Computed values

* 6H-silicon carbide, initialized in form 2 of P63mc: DFT-r2SCAN (remark: doubtful: it includes the strain energy of another functional's geometry) formation energy from the elements -0.36 eV/atom; vs expt.: formation enthalpy -65.2 kJ/mol, or -0.338 eV/atom (6H, 298 K)
* SnHgSe2 (P-4m2): RPBE volume 36.3 Å³ per atom
* boron antimonide (BSb), 2D sheet, in-plane εxx = εyy = +1.2%: PBE+D3(BJ) ionization potential (IP) 4.55 eV
* monoclinic Ge2 S1 Se3 (C2): DFT-r2SCAN a-axis length 8.320 angstrom, b-axis lattice constant 9.407 angstrom, length of lattice vector c 8.325 angstrom, mass per unit volume 4.224 g/cm^3, average distance from each atom to its closest neighbor 2.314 angstrom, β (conventional cell) 91.05 °
* monoclinic germanium dioxide (GeO2) (Cc), (001) in-plane biaxial strain of +1.5%: DFT (LDA) (remark: doubtful) hole effective mass (harmonic mean over directions) 5.125 m0
* tetragonal Al1 Ga2 N5 Sc2 (I4mm): MACE-MPA-0 (machine-learned potential) formation energy from the elements -0.97 eV/atom
* Cu2PBr (P-6m2): PBE+D3(BJ) volume 20.1 Å³ per atom
* monoclinic Pb7 S1 Se3 Te3 (Cm): PET-OMAD-S (machine-learned potential) formation energy from the elements -0.45 eV/atom
* tetragonal Cl4 Cu1 Hg1 (P-4m2): PBE+D3(BJ) maximum local spin moment 0.515 μ_B
* tetragonal Li4 N2 Pb1 (I41/amd): DFT-PBEsol mass per unit volume 4.574 g/cm^3, average distance from each atom to its closest neighbor 2.054 angstrom, a-axis length 3.784 angstrom, length of lattice vector c 26.67 angstrom, average of the 6 shortest interatomic distances from the Pb site 2.688 angstrom
* orthorhombic lead bromide (PbBr2) (Cmce), (001) in-plane biaxial strain of +3%: r2SCAN+rVV10 (remark: without LO-TO splitting) ω_max(Γ) 137 cm^-1
* monoclinic Mo4 S5 Se3 (Cm), (100) in-plane biaxial strain of -1.2%: r2SCAN+D3(BJ) hole effective mass (harmonic mean over directions) 0.877 m0, E_strain 4.900 meV per atom, direction-averaged in-plane stress σip (positive for tension) -3.325 GPa